DFT results

formula & symmetry & system & theory & remark & result \\
\hline
monoclinic Au1 Ca6 Zn5 & C2/m, no. 12 & In atom occupying a Zn lattice site (InZn) (next to 8 Ca), 1-in-15 replacement & SG4 & doubtful: it includes the strain energy of another functional's geometry & substitution energy -0.61 eV \\
monoclinic La1 Ti2 Zn9 & C2/m, no. 12 & neutral Ti vacancy defect (VTi), supercell size: 36 atoms & r2SCAN meta-GGA & - & mean outward shift of the defect site's first shell of neighbours 0.021 Å; largest shift of a host atom 0.066 Å \\
monoclinic Se3 V2 & C2/m, no. 12 & - & r2SCAN+D3(BJ) & - & density of states within about 0.2 eV of the Fermi level 0.368 states/eV per atom \\
Al2AsBi & I-42d & - & r2SCAN meta-GGA & - & volume 27.1 Å³/atom \\
MoIr3 & P63/mmc & Rh substituting for Mo, 1 in 6 & DFT-LDA & doubtful: it includes the strain energy of another functional's geometry & substitution energy 1.76 eV \\
Mg3ZrIr4 & P4/mmm & neutral Zr-on-Mg antisite (site 1 of 3), 32-atom cell, from the pure elements & r2SCAN+SOC & doubtful: it includes the strain energy of another functional's geometry & formation energy -2.00 eV \\
CaYIr2Ga & Imm2 & (010) surface, 8.6 Å film & HSE06 hybrid DFT & doubtful: it includes the strain energy of another functional's geometry & surface energy 1.45 J/m2 \\
Pt1 Ta1 & - & (110) slab, approximately 9 Å in thickness, {11-22}-oriented in the parent hexagonal frame, palladium in place of the outermost platinum & HSE06 hybrid DFT & - & calculated band gap 0.00 eV \\
tetragonal Ca3 Pd4 Zr1(110) surface & P4/mmm, no. 123 & 7.2 Å slab & r2SCAN meta-GGA & - & calculated band gap 0.00 eV \\
monoclinic Cu2 Ga9 Y3 & C2/m, no. 12 & Sn atom occupying a Ga lattice site (SnGa) (6-fold site), 1-in-18 replacement & r2SCAN+D3(BJ)-ATM & - & substitution energy 0.53 eV \\
monoclinic K2 Pb1 Se1 Te1(010) surface & P2$_{1}$/m, no. 11 & 6.8 Å slab & HSEsol & - & calculated band gap 2.45 eV \\
hexagonal Al1 C2 Ge1 Ti4 & P$\bar{6}$m2, no. 187 & Sb atom occupying a Ge lattice site (SbGe), 1-in-4 replacement & DFT-LDA & doubtful: it includes the strain energy of another functional's geometry & substitution energy 0.49 eV \\
tetragonal ordered GaP$_{0.2}$As$_{0.8}$ & I$\bar{4}$m2, no. 119 & - & r2SCAN+D3(BJ) & - & volume 21.9 Å³/atom \\
F3 Pb1 & - & (001) slab, about 9 Å thick, with bromine in place of the outermost fluorine & DFT (PBEsol) & - & electron affinity 5.47 eV \\
orthorhombic Ba1 In1 P1 & Pnma, no. 62 & - & DFT (PBEsol) & without LO-TO splitting & highest zone-center phonon 297 cm-1 \\
tetragonal Al5 Co2 Ti1 & I4/mmm, no. 139 & neutral C at an interstitial site ($\mathrm{C_{i}}$), supercell size: 32 atoms & DFT (PBEsol) & - & largest shift of a host atom 0.111 Å \\
Ni3Sn-type Ti$_{3}$In(10$\bar{1}$0) surface & - & 15.2 Å slab & v2-sregTM & - & work function 4.25 eV \\
triclinic Hg1 S2 Sn1(100) surface & P$\bar{1}$, no. 2 & 3.7 Å slab & HSE06 hybrid DFT & - & work function 5.77 eV \\
orthorhombic Nb1 Sn1 Ti2(001) surface & Cmcm, no. 63 & 9.4 Å slab & DFT (PBEsol) & - & surface energy 1.90 J/m2 \\
monoclinic Al1 Ge7 Hf4 & C2, no. 5 & neutral Ge-on-Al antisite defect (GeAl), vs. pure elements, 48 atoms/cell & PET-MAD-S 1.6 (machine-learned potential) & - & formation energy 0.27 eV \\
monoclinic Ge1 Te2(001) surface & C2/c, no. 15 & 17.2 Å slab & DFT (PBEsol) & - & ionization potential 5.04 eV \\
tetragonal Ir3 Si1 & I4/mcm, no. 140 & Bi atom occupying a Si lattice site (BiSi), 12.5% Bi doping & r2SCAN meta-GGA & - & lattice constant a 5.269 Å; lattice constant c 8.120 Å; mean distance from the doped site to its 8 nearest neighbours 2.683 Å; change in volume per atom 2.727 % \\
rhombohedral Al1 Co1 Cu4 Ru2 & R3m, no. 160 & Pd atom occupying a Ru lattice site (PdRu) (next to 3 Al, 1 Co, 7 Cu and 3 Ru), 1-in-8 replacement & r2SCAN meta-GGA & - & lattice constant a 4.119 Å; lattice constant c 20.31 Å; mean distance from the doped site to its 14 nearest neighbours 2.717 Å; change in volume per atom 0.384 % \\
Pt5ZnAs & P4/mmm & P substituting for As, 1 in 4 & optB88-vdW & - & density of states within about 0.4 eV of the Fermi level 0.469 states/eV per atom \\
orthorhombic Al1 As1 In3 Sb3 & Amm2, no. 38 & Si atom occupying an Al lattice site (SiAl), 1-in-4 replacement & r2SCAN+SOC & doubtful: it includes the strain energy of another functional's geometry & substitution energy 1.62 eV \\
trigonal Al3 Zn2(10$\bar{1}$0) surface & P$\bar{3}$m1, no. 164 & 9.7 Å slab & HSE06 hybrid DFT & - & calculated band gap 0.00 eV \\
2H delafossite YCuO$_{2}$ & - & Ce atom occupying an Y lattice site (CeY), 1-in-8 replacement & PET-OMat-S (machine-learned potential) & - & substitution energy 0.41 eV \\
HCrO2 & Cc & neutral O vacancy (site 1 of 2), 32-atom cell & PBEsol+DMFT & - & largest lasting moment of a d shell in the paramagnet 2.973 μB; largest instantaneous moment of a d shell 3.122 μB \\
cubic Nb3 Te1 & Pm$\bar{3}$n, no. 223 & Ga atom occupying a Nb lattice site (GaNb), 1-in-24 replacement & HSE06 hybrid DFT & - & density of states within about 0.4 eV of the Fermi level 0.435 states/eV per atom \\
monoclinic Al1 Ga6 In1 Se2 Te6 & Cm, no. 8 & - & r2SCAN+D3(BJ) & doubtful: it includes the strain energy of another functional's geometry & energy of mixing from InGa3Te3Se and AlGa3Te3Se in the P3m1 structure -4.833 meV/atom \\
trigonal Ag1 Mn1 Se2(10$\bar{1}$0) surface & P$\bar{3}$m1, no. 164 & 13.0 Å slab & r2SCAN+rVV10 & - & density of states within about 0.2 eV of the Fermi level 0.351 states/eV per atom; spin polarisation near the Fermi level 99.57 %; largest spin moment on one atom 4.163 μB \\
monoclinic Al2 Ga5 In1 P8 & Pm, no. 6 & - & HSE06 hybrid DFT & - & calculated widest gap near the Fermi level 2.157 eV; calculated gap between filled and empty levels 2.157 eV \\